First-principles data

Crystal	Symmetry	Case	Theory	Remark	Result
TiMo3N4	P-6m2, no. 187	-0.75% (0001) biaxial strain	DFT-PBE	-	density of states within about 0.2 eV of the Fermi energy 0.441 states/eV per atom; strain-induced change in total energy 2.316 meV per atom; avg. in-plane stress (+ = tension) -4.909 GPa
Cu3Mg3P4	P-43m, no. 215	-	DFT-PBE	-	density of states within about 0.2 eV of the Fermi energy 0.517 states/eV per atom
V2O5	I4/mmm, no. 139	at 5 GPa	r2SCAN+rVV10	-	density of states within about 0.2 eV of the Fermi energy 0.243 states/eV per atom
C15 GdRh2	-	-	DFT-r2SCAN	-	density of states within about 0.2 eV of the Fermi energy 0.515 states/eV per atom; spin polarisation near the Fermi level 6.01 %; highest spin magnetic moment among all atomic sites 6.856 Bohr magnetons
NbSnSe2Te2	P-6m2, no. 187	at 3 GPa	DFT-r2SCAN	-	density of states within about 0.2 eV of the Fermi energy 0.454 states/eV per atom
ZrTiN2	R-3m, no. 166	(0001)-plane biaxial strain: +2%, cell clamped out of plane	DFT-PBEsol	-	density of states within about 0.2 eV of the Fermi energy 0.412 states/eV per atom; strain-induced change in total energy 15.32 meV per atom; avg. in-plane stress (+ = tension) 11.43 GPa
Au3Cu4	Imm2, no. 44	-2% (001) biaxial strain	DFT-PBE	-	density of states within about 0.2 eV of the Fermi energy 0.279 states/eV per atom
Hf2ZrCr2N5	R3m, no. 160	-	DFT-PBEsol	-	density of states within about 0.2 eV of the Fermi energy 0.316 states/eV per atom; spin polarisation near the Fermi level -9.06 %; highest spin magnetic moment among all atomic sites 2.387 Bohr magnetons
Li2InSb	P4/mmm, no. 123	(001)-plane biaxial strain: +2.4%, cell clamped out of plane	DFT (LDA)	doubtful	density of states within about 0.2 eV of the Fermi energy 0.308 states/eV per atom; mean Fermi velocity ⟨v_F⟩ 9.469 10⁵ m/s
InAlNSb	R3m, no. 160	applied [0001]–[1-100] shear of +4.5%	WC	-	density of states within about 0.2 eV of the Fermi energy 0.250 states/eV per atom; strain-induced change in total energy 2.844 meV per atom; shear stress 0.901 GPa
AgPt2YO4	I4/mmm, no. 139	-	DFT-PBE	-	density of states within about 0.2 eV of the Fermi energy 0.796 states/eV per atom
W2MoGeSi5	Cm, no. 8	-	DFT-PBEsol	-	density of states within about 0.2 eV of the Fermi energy 0.099 states/eV per atom
ZrVCSn	P3m1	-	DFT (LDA)	-	density of states within about 0.2 eV of the Fermi energy 1.149 states/eV per atom; mean Fermi velocity ⟨v_F⟩ 1.998 10⁵ m/s
HfZrN	Cmmm	on the lattice of HfTiN	DFT-PBE	-	density of states within about 0.2 eV of the Fermi energy 0.466 states/eV per atom
Mo2GaC MAX phase	-	(0001)-plane biaxial strain: +2.4%, cell clamped out of plane	DFT (LDA)	-	density of states within about 0.2 eV of the Fermi energy 0.614 states/eV per atom
BiPO2Se2	Cmmm	-	DFT-PBE	-	density of states within about 0.2 eV of the Fermi energy 0.314 states/eV per atom
HfTaB2	P4/mmm, no. 123	-	WC	-	density of states within about 0.2 eV of the Fermi energy 0.316 states/eV per atom; mean Fermi velocity ⟨v_F⟩ 7.704 10⁵ m/s
RuRhCo2	Cmmm, no. 65	+0.8% (001) biaxial strain	r2SCAN+rVV10	-	density of states within about 0.2 eV of the Fermi energy 1.004 states/eV per atom; mean Fermi velocity ⟨v_F⟩ 3.369 10⁵ m/s; spin polarisation near the Fermi level -19.76 %; highest spin magnetic moment among all atomic sites 2.089 Bohr magnetons
ScB3N4	Imm2, no. 44	with the lattice vectors of AlB3N4	rev-vdW-DF2	-	density of states within about 0.2 eV of the Fermi energy 0.194 states/eV per atom
rutile VO2	-	-	DFT (LDA)	-	density of states within about 0.2 eV of the Fermi energy 0.531 states/eV per atom; spin polarisation near the Fermi level 75.05 %; highest spin magnetic moment among all atomic sites 1.084 Bohr magnetons
Ta3Ge4Si2	C222	-1% uniaxial strain along [001]	DFT-PBEsol	-	density of states within about 0.2 eV of the Fermi energy 0.368 states/eV per atom; strain-induced change in total energy 2.087 meV per atom; uniaxial stress (tension positive) -4.363 GPa
ScZn3C2	P6/mmm, no. 191	with the lattice vectors of LaZn3C2	DFT-PBE	doubtful	density of states within about 0.2 eV of the Fermi energy 0.438 states/eV per atom
L12 Pt3Ga	-	with the lattice vectors of Pt3Al	r2SCAN+rVV10	-	density of states within about 0.2 eV of the Fermi energy 0.593 states/eV per atom; mean Fermi velocity ⟨v_F⟩ 3.746 10⁵ m/s
TaMoSe4	P-6m2	-	rev-vdW-DF2	-	density of states within about 0.2 eV of the Fermi energy 0.425 states/eV per atom; G_H 27.50 GPa; Hill Young's modulus E_H 69.16 GPa; elastic tensor component C11 163.1 GPa; elastic tensor component C12 51.94 GPa; elastic tensor component C13 15.42 GPa